DFT results

Crystal; Space group; Functional; Remark; net magnetization [μB per atom]
LiInF4; Pbcn; DFT (r2SCAN); -; 0.00
In8Ga24BiP31; R3m; HSEsol; -; 0.00
LiAgSiTe3; Cc; r2SCAN+rVV10; -; 0.00
TaMo3N6; P63/mcm; DFT (r2SCAN); -; 0.00
Li11Nb4O16; Cm; DFT (r2SCAN); the magnetic order is undecided; 0.03
NaSn2O3(OH)3; Cm; r2SCAN+rVV10; -; 0.00
Cs3Pt4Sn2; Fmm2; r2SCAN+rVV10; the magnetic order is undecided; 0.07
ZrTiSi3Se; Cmcm; DFT (r2SCAN); -; 0.00
NaCu3Ge4O12; Im-3; DFT (r2SCAN); the magnetic order is undecided; 0.10
NiHfO3; R3c; hybrid DFT (HSE06); -; 0.00
NaLi2Mg6Ga3Te12; P1; r2SCAN+rVV10; -; 0.00
In2W3O12; Pbcn; hybrid DFT (HSE06); -; 0.00